Computed values

With r²SCAN+rVV10, we obtain for monoclinic KNa2GaI4 (space group P2/m) a hole effective mass at 10° from the c* axis of 0.80 m_e, a hole eff. mass (b direction) of 1.8 m_e and a hole mass 10° off the a-axis of 4.3 m_e.